Computed values

the reaction TiH(N(CH3)2)2Cl* → Ti(N(CH3)2)2Cl* + H* on Al-terminated γ-TiAl(110) was studied in rev-vdW-DF2 (remark: this method missed its lab check), where its activation barrier from the adsorbed reactant equals 0.29 eV.
the reaction Ir(EtCp)* → Ir* + (EtCp)* on Ir(211) was studied in RPBE//rev-vdW-DF2 (remark: the saddle has no imaginary mode on a rigid slab; the barrier may be too low, as DFT didn't follow the whole path; a much lower path may exist), where its activation barrier from the adsorbed reactant equals 1.46 eV.
Within r²SCAN+rVV10//rev-vdW-DF2, the conversion of cyclo[C(CH₂CH₃)(SiH₂)CHCHCHCH]* to cyclo[C(CH₂CH₃)(SiH)CHCHCHCH]* + H* over IrSi(011) (Si-terminated, axes chosen so that b < a < c) (remark: the same calculation in rev-vdW-DF2 missed its lab check; the saddle has no imaginary mode on a rigid slab) is found to have an activation barrier from the adsorbed reactant of 0.28 eV.
Within optB88-vdW//rev-vdW-DF2, Cl atom transfer from adsorbed SiBr₂Cl₂ to the Si-terminated (112) surface of tetragonal WSi₂, leaving SiBr₂Cl* (remark: the same calculation in rev-vdW-DF2 missed its lab check; a lower path, on which other bonds change too, may exist) is found to have an activation barrier from the adsorbed reactant of 0.66 eV and an energy of the transition state relative to the gas-phase reactant of 0.06 eV.
Within RPBE//rev-vdW-DF2, SiI₂OCH(CH₂N(CH₃)₂)(CH₃)* → SiIOCH(CH₂N(CH₃)₂)(CH₃)* + I* on the Si-terminated NiSi₂(111) surface is found to have an activation barrier from the adsorbed reactant of 0.61 eV.
the reaction AlHI2* → AlI2* + H* on Al/Co-terminated CoAl(110) was studied in r²SCAN+rVV10//rev-vdW-DF2 (remark: the same calculation in rev-vdW-DF2 missed its lab check; an adsorbate has partly split; only an estimate, as no saddle converged; the slab's lower magnetic state isn't used), where its activation barrier from the adsorbed reactant equals 0.43 eV.
Within r²SCAN+rVV10//rev-vdW-DF2, the reaction CH3* → CH2* + H* on Al-terminated θ-CuAl2(001) precovered with 4.1 CH3 per nm² (surface cell area 1.46 nm²) (remark: the same calculation in rev-vdW-DF2 missed its lab check on clean surfaces' barriers; the surface itself rearranges) is found to have an activation barrier from the adsorbed reactant of 1.63 eV, a reverse activation barrier from the separately adsorbed products of 1.87 eV and an energy of the transition state less that on the clean surface, both relative to the gas of -0.02 eV.
Within RPBE//rev-vdW-DF2, iodine transfer from adsorbed SiCl₂I₂ to the Si-terminated (101̄1) surface of hexagonal MoSi₂ to form adsorbed SiCl₂I (remark: the surface itself rearranges; the reactant is unbound in this method, so this means little) is found to have an activation barrier from the adsorbed reactant of 0.80 eV.